Formula	System	Theory	Remark	Result
InGaZnO4 in the amorphous phase	O atom (bonded to 3 In and 1 Zn; 3.63 Å from the defect) at an O vacancy (charge +2; the missing O was bonded to 1 Ga and 3 Zn; nearest metals Zn at 2.1 Å, Zn at 2.6 Å, Zn at 2.7 Å, Ga at 2.9 Å and In at 3.5 Å)	DFT (r2SCAN)	such values missed their lab check; a learned potential made the glass	C_Q (e²qQ/h) of ¹⁷O -3.26 MHz; EFG asymmetry parameter η 0.68
MeSH adsorbed on bare anatase TiO2(101)	coverage 0.86 per nm², intact	r2SCAN+rVV10	-	Bader net charge on the adsorbed molecule or its fragments 0.11 e; E_vac(after adsorption) − E_vac(before adsorption) -0.55 eV
otherwise clean Si(001)-2×1, with one P atom just under the site	reaction SiH2* → SiH* + H* (decomposition of an adsorbed fragment; the group's H moves to a surface Si atom that is bonded to its site) bridging neighbouring atoms of two dimers in one row (Si and Si), 2.36 nm² cell	r2SCAN+rVV10	this method missed its lab check on barriers	activation energy barrier (Ea) 0.93 eV; Ea,rev 0.85 eV
amorphous In-Ga-Zn-O (In:Ga:Zn = 1:1:4)	Ga atom (bonded to 4 O; 3.56 Å from the defect) at an O vacancy (charge +2; the missing O was bonded to 1 In, 1 Ga and 1 Zn; nearest metals Ga at 1.9 Å, In at 2.1 Å, Zn at 2.3 Å, Zn at 3.2 Å and Zn at 3.3 Å)	DFT (r2SCAN)	not checked against measurements; a learned potential made the glass; includes a lasting rearrangement of the glass; without the cell's charged background, about 0.2 eV higher per unit of positive charge; with the core hole its sign may differ	initial-state chemical shift of the Ga 1s binding energy from its mean in the defect-free film 0.30 eV; initial-state chemical shift of the Ga 1s XPS binding energy from the same atom's defect-free value 0.24 eV